First-principles data

Compound; Symmetry; System; Method; Remark; Result
a Si dangling bond (backed by two N and one O) near the interface of Si2N2O on Si(001); -; 3.5 Å into the amorphous Si2N2O from interface 1, total charge +1, reaction: among the atoms of Si-H + H on an anion, a step that breaks O-H and forms H-H; hybrid DFT (HSE06); "one path at one site in one model; the H2 is bound to the site; the end is hardly a minimum; not checked against measurements"; ΔE of the final state (reference: dangling bond alone at q = 0, free H2, one hole at the Si VBM) 0.03 eV
ScAl7N8; Cm; interstitial B, an ordered alloy, with the pure elements as reservoirs; hybrid DFT (HSE06); "a lower state may be missing; not checked against measurements"; "E_form (EF at midgap) 2.75 eV; equilibrium charge state for a mid-gap Fermi level 2 e; defect formation energy of the +3 charge state for EF at the valence band edge -5.12 eV; defect formation energy of the +2 charge state for EF at the valence band edge -2.63 eV; defect formation energy of the +1 charge state for EF at the valence band edge 0.35 eV; defect formation energy of the -1 charge state for EF at the valence band edge 9.22 eV"
gas-phase ion-pair formation e⁻ + BMe2(NEtMe) → BMe(NEtMe)⁺ + CH3⁻ + e⁻; -; -; CCSD(T)//ωB97X-D3(BJ); not checked against measurements; thermodynamic threshold energy at 0 K 9.84 eV
(101) surface of α-cristobalite SiO2 with a single-silanol density of 4.9 nm⁻²; -; "C atom (in C8H23HfN4; bonded to 3 H and C; one of 2 alike) of the adsorbed product of the step O-Hf(NEtMe)3* + Me2NNH2 → O-Hf(NEtMe)2(NHNMe2)* + HNEtMe (earlier: Hf(NEtMe)4 binds at O-H and loses NEtMe as HNEtMe), θ = 0.61 nm⁻²"; PBEsol ΔSCF on r²SCAN+rVV10 geometries; "its lab check passed, but had no case like this; the product may have lower forms"; C 1s XPS peak position on a binding-energy scale zeroed at the adsorbate-free surface's vacuum level and calibrated with one measured line 289.66 eV
tBuCOOH adsorbed on bare TiN(100); -; coverage 0.86 per nm², reacted: split into C5H9O2 (on Ti) and H (on Ti), 1 O-H bond opened; vdW-DF2; "the same calculation in r2SCAN+rVV10 missed its lab check; other products may be lower"; reactive adsorption energy from the gas (negative if exothermic) -2.41 eV
gaseous AlH2(NMe3); -; name: dihydrido(trimethylamine)aluminium; ωB97M-V//ωB97X-D3(BJ); -; "contribution of aluminum 3p atomic orbitals to the molecular orbital holding the excess electron in the relaxed anion 63 %; contribution of aluminum 3s atomic orbitals to the molecular orbital holding the excess electron in the relaxed anion 25 %; contribution of hydrogen 1s atomic orbitals to the molecular orbital holding the excess electron in the relaxed anion 9 %; r.m.s. radius of the attached electron's orbital in the geometry-optimised anion 2.2 Å"
low-density amorphous structure of InGaZnO4 at 5.24 grams per cubic centimetre; -; "O atom (of a hydroxyl; neighbours Ga at 1.89 Å (which has 4 O), Zn at 2.02 Å (4 O); H at 0.973 Å; 0.97 Å from the defect) at interstitial H (charge +1; as a hydroxyl; nearest metals Ga at 2.4 Å, Zn at 2.5 Å, Ga at 2.7 Å, Ga at 3.4 Å and Zn at 3.5 Å), broadened by 1 eV, energy scale aligned to the experimental peak of ZnO"; r²SCAN with a full core hole; "such values missed their lab check; a learned potential made the glass"; "E_onset (O K-edge, σ = 0.25 Mb) 533.55 eV; center of mass of the O K-edge XAS spectrum between 528 and 548 eV 539.23 eV; O K-edge NEXAFS peak position (1st of 3) 536.3 eV; position of the 2nd of 3 oxygen K-edge absorption peaks 538.3 eV; energy of the 3rd of 3 absorption maxima at the oxygen K edge 545.7 eV"
CHF3 over fluorinated β-Ga2O3(010) bearing F at 2.9 nm⁻² in terminal and 8.7 nm⁻² in bridging sites; -; adsorbed without dissociation, 0.73/nm²; r²SCAN+rVV10; "not checked against measurements; the surface is metastable, as it has a lower form"; E_slab+ads − E_slab − E_ads,free -0.66 eV
Ru(0001) (clean surface); -; "W atom (in F5W; bonded to 5 F, and to Ru of the surface) of the adsorbed product of the step WF6 → WF5* + F*, θ = 0.99 nm⁻²"; r²SCAN ΔSCF on r²SCAN+rVV10 geometries; "its lab check passed, but had no case like this; its calibration, in a metal, may not carry over; the product may have lower forms; less sure for a transition metal in a compound"; BE(W 4f7/2) relative to the Fermi edge with single-line experimental calibration 33.65 eV
reaction BClI2(g) + e⁻ → BClI⁻(g) + I(g); -; -; B2GP-PLYP-D3(BJ)//ωB97X-D3(BJ); not checked against measurements; thermodynamic threshold energy at 0 K 1.81 eV
cubic Laves phase ScNi2; -; r2SCAN-relaxed structure; DFT (r2SCAN); -; "ballistic-limit conductance per cross-sectional area, current crossing the (001) plane 0.517 ×10¹⁵ S/m²; ballistic-limit conductance per cross-sectional area, current crossing the (110) plane 0.537 ×10¹⁵ S/m²; ballistic-limit conductance per cross-sectional area, current crossing the (111) plane 0.551 ×10¹⁵ S/m²"
alpha-As2Te3; C2/m; W on As's site, on the 4i site with 6 Te neighbours at a mean 2.87 Å; r²SCAN+rVV10; "the spin is unsure; this charge state isn't settled"; "W site-projected magnetic moment inside the PAW augmentation sphere, defect charge +2 0.90 μ_B; W site-projected magnetic moment inside the PAW augmentation sphere, defect charge +1 1.51 μ_B"
amorphous oxide with a metal composition of In:Ga:Zn = 1:3:2; -; "O atom (bonded to 1 In, 1 Ga and 1 Zn; 3.66 Å from the defect) at interstitial H (charge +1; as a hydroxyl; nearest metals Ga at 2.4 Å, In at 2.7 Å, In at 2.7 Å, Ga at 3.0 Å and Zn at 3.3 Å)"; LAK on r²SCAN geometries; "such values missed their lab check; a learned potential made the glass"; ¹⁷O quadrupolar coupling constant C_Q 4.79 MHz
free-standing (111) slab of polar orthorhombic (Pca21) HfO2 with 8 cation layers; -; polar axis along c, 4 H2O adsorbed on each surface per 45 Å² cell; LDA on r²SCAN+rVV10 geometries; "not checked against measurements; some molecules are loosely bound and turn easily; sensitive to the arrangement of H"; vacuum level step across the film (positive-polarization side minus negative-polarization side) -2.79 eV
amorphous WO3 with 4.1 OH/nm² (model of the native oxide on W); -; "reaction Ru(C6H6)(chd) → C12H13Ru* + H* (by C-H scission; Ru(C6H6)(chd) = (benzene)(1,3-cyclohexadiene)ruthenium), 1.46 nm² supercell"; HSE06-D3(BJ)//r²SCAN+rVV10; "not checked against measurements; one patch of a glass that a learned potential made"; ΔE_rxn (separated reactants → adsorbed products) -0.02 eV
pair of neutral K and Tl atoms in vacuum; -; zero of energy at infinitely separated atoms, lowest electronic state obtained; scalar-relativistic ωB97M-V; "not checked against measurements; lacks spin-orbit coupling, which matters here"; "pair potential V(r) at r = 1.6 Å 19.81 eV; pair potential V(r) at r = 1.8 Å 10.10 eV; pair potential V(r) at r = 2 Å 5.150 eV; pair potential V(r) at r = 2.2 Å 2.546 eV; pair potential V(r) at r = 2.4 Å 1.177 eV; pair potential V(r) at r = 2.6 Å 0.488 eV"
vacancy-compensated Sc-doped Hf0.5Zr0.5O2 in the antipolar Pbca structure, 6.25% Sc on cation sites, 1.56% V_O on O sites; -; εxx = εyy = 0% referred to the polar phase's (001) plane, this phase's own lowest-energy orientation, one SQS realization, Hf15Zr15Sc2O63; r²SCAN+rVV10; -; "average Bader charge per Sc atom 2.11 e; average Bader charge per Hf atom 2.73 e; average Bader charge per Zr atom 2.69 e; average Bader charge per O atom -1.36 e"
pair of neutral Co and W atoms in vacuum; -; spin treatment: unrestricted, state: lowest found; scalar-relativistic r²SCAN; -; "expectation value of the S² operator with the atoms 1.3 Å apart 3.77; expectation value of the S² operator with the atoms 1.4 Å apart 3.78; expectation value of the S² operator with the atoms 1.5 Å apart 3.79; expectation value of the S² operator with the atoms 1.6 Å apart 3.79; expectation value of the S² operator with the atoms 1.8 Å apart 3.80; expectation value of the S² operator with the atoms 2 Å apart 4.95"
non-crystalline Ta3N5; -; reaction Ta-N + H2O → Ta-OH + H-N of one molecule with one Ta-N bond, one representative scissile bond (2.09 Å), attacked Ta centre bound to 5 N, leaving-group N bound to 4 Ta at 97°, 99° and 148° to the scissile bond; r²SCAN+rVV10; "a learned potential made the glass; other bonds change too; the attacked bond doesn't fully break"; "ZPE correction to the barrier measured from the separated reactants (free gas and empty glass) -0.01 eV; ΔZPE of reaction (vs. free molecule + bare glass) 0.09 eV"
bare Cu(111); -; "surface Cu atom (bonded to 9 Cu, and to O of the adsorbate; 0.1 Å above the adsorbate-free surface's top heavy atom) beside intact adsorbed acetone, coverage 1.14 per nm²"; r²SCAN on r²SCAN+rVV10 geometries; -; "Bader charge on Cu in the ground state 0.18 e; q_Bader(Cu) with the core hole (hole charge included) 0.67 e"
cyclo[CH(SiH)CHCHCHCH]* -> (Cp)* + SiH* on Si-terminated NiSi2(111); -; -; rev-vdW-DF2; -; "Si–C distance in the transition state, breaking bond 2.52 Å; absolute value of the transition-state imaginary frequency, frozen slab 97 cm⁻¹; transition-state net Bader charge of the adsorbate -0.39 e; ZPE(TS) − ZPE(reactant state) -0.03 eV"
threefold-coordinated Si atom bonded to two Si and one O, close to the interface of Al2O3/SiO2 on Si(001); -; 0.6 Å into the Si from interface 1, the upper (001) face of Si against SiO2, Fermi level at the VBM of Si, against H2 molecules; DFT (r2SCAN); "one site in one model; not checked against measurements"; "formation energy relative to the H-passivated site (q = +1) 1.39 eV; formation energy relative to the H-passivated site (q = 0) 1.32 eV; formation energy relative to the H-passivated site (q = -1) 2.18 eV"
w-AlN with 8.33% Y on the cation sublattice, ordered as complete columns parallel to c; -; monodomain state, Al44Y4N48 cell at its equilibrium lattice parameters; r²SCAN+rVV10; -; "piezoelectric tensor component e33 at fixed internal coordinates -0.46 C/m2; ionic contribution to the piezoelectric coefficient e33 1.99 C/m2; clamped-ion C33 449 GPa"
dissociative (e,2e) ionization of gas-phase Zr(SH)2 to SH⁺ and neutral Zr(SH); -; -; r²SCAN-D4//ωB97X-D3(BJ); "not checked against measurements; a ground state's spin is unsure"; thermodynamic threshold energy at 0 K 14.38 eV